Computed values

According to r2SCAN, CaLaIr (#62) has a density of electronic states at ε$_{F}$ of 0.35 per eV per atom.

According to r2SCAN, Ca$_{3}$Al$_{2}$Si$_{4}$ (#12) has a main component V$_{zz}$ of the EFG tensor at Al of 1.65 ×10²¹ V/m², a η$_{Q}$(Al) of 0.64, a magnitude of the Al quadrupole coupling constant of 5.85 MHz and a maximum aluminum nuclear quadrupole resonance (NQR) frequency of 1.64 MHz.

According to r2SCAN, HfPd$_{5}$ (#65) has a density of electronic states at ε$_{F}$ of 0.29 per eV per atom.

At the r2SCAN+rVV10 level, C$_{9}$H$_{11}$NOS (#2) shows a 2p-projected electron count per C site in the occupied bands of 2.8, a VBM-referenced center of mass of the occupied C 2p partial DOS of -4.33 eV, a 1s-projected electron count per H site in the occupied bands of 0.7, a VBM-referenced center of mass of the occupied H 1s partial DOS of -4.53 eV, a 2p-projected electron count per O site in the occupied bands of 4.6 and a VBM-referenced center of mass of the occupied O 2p partial DOS of -3.28 eV.

According to r2SCAN, Sc6Zn3Ga (P21/m) has a main component V$_{zz}$ of the EFG tensor at Ga of 2.18 ×10²¹ V/m², a η$_{Q}$(Ga) of 0.66, a magnitude of the Ga quadrupole coupling constant of 9.01 MHz and a maximum gallium nuclear quadrupole resonance (NQR) frequency of 4.81 MHz.

At the r2SCAN level, Rb$_{4}$CaZn$_{3}$F$_{12}$ (#229) shows an E$_{hull}$ of 4 meV per atom, a cohesive energy (E$_{coh}$) of 4.05 eV per atom and a crystal density of 4.55 g/cm3.

According to r2SCAN+rVV10, Sr$_{6}$RhSb$_{2}$ (#189) has a magnetization M of 0.00 μ_B/atom.

At the r2SCAN level, Mn$_{2}$RhPt (#139) shows a largest spin magnetic moment in an atom-centered sphere of 3.91 Bohr magnetons.

According to r2SCAN+U, K3Mg2PuCl9 (P-3m1) has a magnitude of the Pu spin magnetic moment with spin-orbit coupling of 5.31 Bohr magnetons and a net spin moment μ$_{S}$ from a spin-orbit calculation of 5.87 μB per formula unit.

At the r2SCAN+U level, Ti$_{2}$O$_{3}$ (titanium(III) oxide) (#2) shows an incompressibility K of 169 GPa. Experimentally, Ti2O3 (R-3c) has a bulk modulus of 208 GPa.

At the r2SCAN level, Y$_{2}$Zn$_{17}$ (#194) shows a bulk modulus B$_{0}$ of 95 GPa.

At the r2SCAN level, Sr$_{2}$In$_{3}$Ga (#8) shows a strontium 4d density of states at the Fermi energy per eV per strontium atom of 0.23, an indium 5s density of states at the Fermi energy per eV per indium atom of 0.045, an indium 5p density of states at the Fermi energy per eV per indium atom of 0.19, a gallium 4s density of states at the Fermi energy per eV per gallium atom of 0.067 and a gallium 4p density of states at the Fermi energy per eV per gallium atom of 0.20.